DFT results

Crystal; Symmetry; System; Theory; Remark; Electron effective mass [electron masses]
Al1 As6 Ga2 In3; P1, no. 1; -; r²SCAN; -; 0.04
NaBi4O6I; P6/mmm; -; r²SCAN; -; 0.35
ordered Hf0.5Zr0.5S2; P2_1/m, no. 11; 2D slab, 1 ML; PBE+D3(BJ); doubtful; 0.47
Mg2 N6 Si3 Zn1; Cm, no. 8; -; PBE+D3(BJ); -; 0.27
Fe2TeSe3; Pm; -; r²SCAN; -; 1.88
Ga1 In1 S3; R3c, no. 161; -; SCAN; -; 0.12
Hf1 S8 Sn2 Zr1; Pm, no. 6; -; r2SCAN+D3(BJ); -; 0.76
Mg1 Pb4 Se6 Sn1; P2/m, no. 10; -; GLLB-SC; doubtful; 0.16
As3 Sb1 Se3 Te3; -; 2D slab; r²SCAN; -; 0.11
ordered SrSe0.75S0.25; Pm-3m, no. 221; -; GGA-PBE; -; 0.40
As1 S1 Se2 Tl3; Cm, no. 8; -; r²SCAN; -; 0.37
S1 Se1 W1; P-3m1, no. 164; 2D slab, 4-layer-thick film; LDA; -; 0.56
Al3 Ga1 In2 N12 Sc4 Y2; C2, no. 5; -; GGA-PBE; doubtful; 0.55
ZrSSe; P3m1; -; r²SCAN; -; 0.62
C1 Si22 Sn1; P1, no. 1; -; GFN1-xTB (tight binding); doubtful; 0.41
Ba1 Cl4 F4 Sr3; I4mm, no. 107; -; GGA-PBE; -; 0.60